Simulation summary

With r²SCAN, we obtain for ordered Hf$_{0.125}$Zr$_{0.75}$Ti$_{0.125}$N (space group P2/m) (uniaxial strain ε = -3% along [010]) a longest center-to-vertex distance in the N coordination polyhedron of 2.333 Å and an average strain perpendicular to the loading direction of 0.800 %.
Calculations on Hf2VCN2 (space group Immm) with GGA-PBE (remark: doubtful) yield a longest center-to-vertex distance in the N coordination polyhedron of 2.270 Å.
Calculations on NbTiHf$_2$N$_4$ (space group Cmmm) with GGA-PBEsol yield a longest center-to-vertex distance in the N coordination polyhedron of 2.248 Å.
With GGA-PBEsol, we obtain for GaScYN$_3$ (space group Cm) ((001) in-plane biaxial strain of +4.5%) a longest center-to-vertex distance in the N coordination polyhedron of 2.802 Å and an ε$_⊥$ (normal to the (001) plane) of -3.036 %.
With GGA-PBEsol, we obtain for In$_2$ScYN$_4$ (space group Pmmm) (uniaxial strain ε = +2% along [001]) a longest center-to-vertex distance in the N coordination polyhedron of 2.414 Å and an average strain perpendicular to the loading direction of -0.427 %.
Calculations on In$_2$Zn$_3$Si$_3$N$_8$ (space group Pm) (uniaxial strain ε = -1% along [100]) with GGA-PBEsol yield a longest center-to-vertex distance in the N coordination polyhedron of 2.071 Å and an average strain perpendicular to the loading direction of 0.259 %.
Calculations on BN (space group Fmm2) (-1% uniaxial strain along [010]) with rev-vdW-DF2 yield a longest center-to-vertex distance in the N coordination polyhedron of 1.449 Å and an average strain perpendicular to the loading direction of -0.001 %.
With GGA-PBE, we obtain for ZrRu2Nb2N5 (space group Imm2) (at 10 GPa) a longest center-to-vertex distance in the N coordination polyhedron of 2.287 Å and a ΔV/V$_0$ of -3.124 %.
With GGA-PBE, we obtain for ordered Sc$_{0.25}$In$_{0.25}$Al$_{0.5}$N (space group Pm) (uniaxial strain ε = +1.2% along [010]) a longest center-to-vertex distance in the N coordination polyhedron of 2.199 Å and an average strain perpendicular to the loading direction of -0.347 %.
Calculations on YGa2AlN4 (space group Pm) (-0.8% uniaxial strain along [100]) with GGA-PBEsol yield a longest center-to-vertex distance in the N coordination polyhedron of 2.284 Å and an average strain perpendicular to the loading direction of 0.241 %.
With GGA-PBE, we obtain for ordered Zr$_{0.25}$Ti$_{0.75}$N (space group C2/m) (uniaxial strain ε = +0.75% along [001]) a longest center-to-vertex distance in the N coordination polyhedron of 2.256 Å and an average strain perpendicular to the loading direction of -0.190 %.
With GGA-PBE, we obtain for MoNb$_7$N$_8$ (space group Pmm2) a longest center-to-vertex distance in the N coordination polyhedron of 2.233 Å.
Calculations on TiHfN (space group Pmn2$_1$) (uniaxial strain ε = -0.8% along [010]) with r²SCAN yield a longest center-to-vertex distance in the N coordination polyhedron of 2.217 Å and an average strain perpendicular to the loading direction of 0.341 %.
Calculations on Al$_3$B$_5$N$_8$ (space group Pmm2) with rev-vdW-DF2 yield a longest center-to-vertex distance in the N coordination polyhedron of 1.717 Å.
Calculations on ordered Sn$_{0.5}$Ge$_{0.5}$N (space group Ima2) with GGA-PBEsol yield a longest center-to-vertex distance in the N coordination polyhedron of 1.900 Å.
With GGA-PBEsol, we obtain for SnGe3Si2N8 (space group Pm) (-0.8% uniaxial strain along [010]) a longest center-to-vertex distance in the N coordination polyhedron of 2.007 Å and an average strain perpendicular to the loading direction of 0.160 %.
Calculations on Sc$_3$Y$_2$N$_5$ (space group C2/m) ((100) in-plane biaxial strain of +1%) with r²SCAN yield a longest center-to-vertex distance in the N coordination polyhedron of 2.453 Å and an ε$_⊥$ (normal to the (100) plane) of -0.451 %.
Calculations on Al$_2$B$_3$N$_5$ (space group Cm) ((001) in-plane biaxial strain of -3%) with GGA-PBE yield a longest center-to-vertex distance in the N coordination polyhedron of 1.489 Å and an ε$_⊥$ (normal to the (001) plane) of 0.817 %.
Calculations on Ti$_3$N$_2$O$_3$ (space group Cm) ((010) in-plane biaxial strain of +1%) with r²SCAN yield a longest center-to-vertex distance in the N coordination polyhedron of 2.153 Å and an ε$_⊥$ (normal to the (010) plane) of -0.809 %.
With r²SCAN, we obtain for MoTiN$_2$ (space group Cc) ((100) in-plane biaxial strain of +0.75%) a longest center-to-vertex distance in the N coordination polyhedron of 2.230 Å and an ε$_⊥$ (normal to the (100) plane) of -0.650 %.
With GGA-PBEsol, we obtain for ordered Hf$_{1.5}$Zr$_{1.5}$AlN (space group Amm2) ((100) in-plane biaxial strain of +3.6%) a longest center-to-vertex distance in the N coordination polyhedron of 2.314 Å and an ε$_⊥$ (normal to the (100) plane) of -2.341 %.
With LDA, we obtain for Sc2InN3 (space group C2/m) (-2.4% biaxial strain in the (001) plane) a longest center-to-vertex distance in the N coordination polyhedron of 2.395 Å and an ε$_⊥$ (normal to the (001) plane) of 1.760 %.
Calculations on Ta$_6$CN$_5$ (space group P2/m) (under an applied pressure of 6 GPa) with GGA-PBEsol yield a longest center-to-vertex distance in the N coordination polyhedron of 2.212 Å and a ΔV/V$_0$ of -1.658 %.
With GGA-PBEsol, we obtain for Ta3Nb3CN5 (space group Cm) (+0.8% biaxial strain in the (001) plane) a longest center-to-vertex distance in the N coordination polyhedron of 2.234 Å and an ε$_⊥$ (normal to the (001) plane) of -0.528 %.
Calculations on ordered GeSn$_{1.5}$Si$_{0.5}$N$_4$ (space group Pm) ((100) in-plane biaxial strain of -1.5%) with r²SCAN yield a longest center-to-vertex distance in the N coordination polyhedron of 2.101 Å and an ε$_⊥$ (normal to the (100) plane) of 1.266 %.
With GGA-PBE, we obtain for TiZrN (space group Cmmm) (uniaxial strain ε = +1% along [010]) a longest center-to-vertex distance in the N coordination polyhedron of 2.265 Å and an average strain perpendicular to the loading direction of -0.234 %.
Calculations on GeSi$_2$N$_4$ (space group Cc) (uniaxial strain ε = -3% along [001]) with GGA-PBEsol yield a longest center-to-vertex distance in the N coordination polyhedron of 1.848 Å and an average strain perpendicular to the loading direction of 0.581 %.
Calculations on In5Al3N8 (space group C2/m) (+1% biaxial strain in the (010) plane) with r²SCAN yield a longest center-to-vertex distance in the N coordination polyhedron of 2.352 Å and an ε$_⊥$ (normal to the (010) plane) of -0.557 %.
With GGA-PBEsol, we obtain for ordered Ga$_{0.5}$Al$_{0.5}$N (space group Pmn2$_1$) (under an applied pressure of 6 GPa) a longest center-to-vertex distance in the N coordination polyhedron of 1.936 Å and a ΔV/V$_0$ of -2.846 %.
Calculations on Cr$_3$ZrN$_4$ (space group Cmmm) with GGA-PBE yield a longest center-to-vertex distance in the N coordination polyhedron of 2.218 Å.
With GGA-PBE, we obtain for TiZr$_2$N$_3$ (space group C2/m) (uniaxial strain ε = -2.4% along [010]) a longest center-to-vertex distance in the N coordination polyhedron of 2.309 Å and an average strain perpendicular to the loading direction of 0.628 %.
With GGA-PBEsol, we obtain for NbBiZn$_2$N$_4$ (space group Pm) ((010) in-plane biaxial strain of -1.5%) a longest center-to-vertex distance in the N coordination polyhedron of 2.382 Å and an ε$_⊥$ (normal to the (010) plane) of 0.978 %.